With DFT (r2SCAN), we obtain for NiLaSi2(001) surface (Cmcm) (film thickness 8.2 Å) a calculated band gap of 0.0 eV.
With DFT (PBEsol), we obtain for a neutral O interstitial in NiCr2O4 (Fd-3m) (28-atom cell, from the pure elements) an E_form of 0.5 eV.
With RPBE, we obtain for a sheet of AsN (Cmc21) (3 layers) an electron affinity (EA) of 3.3 eV.
With DFT (r2SCAN), we obtain for Nb4C3N (Pm-3m) an average volume per atom of 11 A^3/atom.
With WC, we obtain for Au2K2GeSe4 (Fddd) (remark: doubtful: it includes the strain energy of another functional's geometry) a heat of formation of -0.6 eV atom⁻¹.
Calculations on PbMg(100) surface (C2/m) (film thickness 21.9 Å) with vdW-DF2 (remark: doubtful) yield a density of electronic states g(E) within roughly 0.2 eV on either side of the Fermi level of 0.386 states/eV per atom.
With DFT (PBEsol), we obtain for In5AlAs6(010) surface (Cm) (film thickness 19.2 Å) a calculated direct gap Eg,dir of 0.518 eV.
Calculations on HgTe(110) surface (F-43m) (film thickness 9.2 Å) with DFT (PBEsol) yield an electron affinity (EA) of 4.2 eV. Experiment gives HgTe (F-43m) an electron affinity of 5.5 eV.
Calculations on SnPb4Te5(11-20) surface (R-3m) (film thickness 4.5 Å) with hybrid DFT (HSE06) yield a calculated direct gap Eg,dir of 1.574 eV. Experiment gives Pb0.8Sn0.2Te (alloy, Fm-3m) a band gap of 0.21 eV (300 K, p-type, electrolyte contact, near-surface region, capacitance-voltage extrapolation).
With DFT (r2SCAN), we obtain for a neutral N vacancy (site 4 of 4) in Ge3N4 (P31c) (28-atom cell) (remark: doubtful) a net spin magnetisation per cell of 0.408 μB and a largest atomic spin magnetic moment of 0.055 μB.
Calculations on Ga3PAsSb(100) surface (Imm2) (film thickness 8.1 Å) with DFT-LDA yield a surface energy γ of 0.7 J m⁻².
With AM05, we obtain for Cd at the Al position in AlGaSb2 (R3m) (in-plane biaxial strain of +2.4%, (0001) orientation (pseudocubic {111}), 1-in-7 substitution) a calculated E_gap (HOMO-LUMO) of 0.000 eV.
Calculations on neutral antisite Cu on the Cr sublattice in CrCuS2 (R3m) (28-atom supercell, elemental reference states) with PET-OMat-S (machine-learned potential) yield an E_form of 1.5 eV.
Calculations on ScZr2N3 (Immm) with PET-OMat-S (machine-learned potential) yield a B0 of 222 GPa.
With DFT (r2SCAN), we obtain for a Zn substitutional in Ni (I4/mmm) (12.5% Zn doping, +1.5% biaxial strain in the (001) plane) a density of electronic states g(E) within roughly 0.4 eV on either side of the Fermi level of 1.034 states/eV per atom, a spin polarization P close to the Fermi level of -67.29 %, a net spin magnetisation per cell of 4.333 μB and a largest atomic spin magnetic moment of 0.774 μB.
Calculations on the neutral In vacancy in GaInN2 (P3m1) (36-atom supercell, elemental reference states) with DFT (PBE) (remark: doubtful: it includes the strain energy of another functional's geometry) yield an E_form of 5.3 eV.
With rev-vdW-DF2, we obtain for the (110) surface of BiNbTe4 (Imma) (11.4 Å film) (remark: doubtful: it includes the strain energy of another functional's geometry) a surface energy γ of 0.3 J m⁻².
With DFT (r2SCAN), we obtain for a (001) film of VC (about 8 Å thick, with W for the outermost V) a density of electronic states g(E) within roughly 0.2 eV on either side of the Fermi level of 0.532 states/eV per atom.
With DFT (PBE), we obtain for the (010) surface of ZrTiNbN3 (Imm2) (8.9 Å film) a density of electronic states g(E) within roughly 0.2 eV on either side of the Fermi level of 0.503 states/eV per atom.
With SCAN, we obtain for the neutral Mn vacancy in Al2MnO4 spinel (calculated in a cell of 28 atoms) a net spin magnetisation per cell of 5.002 μB and a largest atomic spin magnetic moment of 4.163 μB.
With DFT-LDA, we obtain for a free-standing 2D crystal of SnHfS2Se2 (P2/m) (N = 3 layers) an electron work function of 6.1 eV.
Calculations on hcp Fe(0001) surface (P6_3/mmc) (film thickness 3.8 Å) with DFT (PBE) (remark: doubtful) yield a density of electronic states g(E) within roughly 0.2 eV on either side of the Fermi level of 2.041 states/eV per atom.
Calculations on Ta substituting for Ti in HfTiC2 (R-3m) (1 in 7) with LAK yield a density of electronic states g(E) within roughly 0.4 eV on either side of the Fermi level of 0.130 states/eV per atom.
With PBE+D3(BJ), we obtain for Hg2Cd2Cl3I5 (Pmm2) a calculated widest band gap in the vicinity of the Fermi level of 1.174 eV and a calculated E_gap (HOMO-LUMO) of 1.174 eV.